Calculated properties

When an O atom (in H3O2Si; bonded to O and Si) of the adsorbed product of the step O-SiH3* + H2O2 → O-SiH2(OOH)* + H2 (earlier: SiH3(NiPr2) binds at O-H and loses NiPr2 as HNiPr2) on α-cristobalite SiO2(101) with 4.9 single silanols per nm² (coverage 0.61 per nm²) is calculated with r2SCAN ΔSCF on r2SCAN+rVV10 geometries (remark: its lab check passed, but had no case like this; the product may have lower forms), the O 1s BE shift from the substrate line (initial-state part only) is 1.09 eV.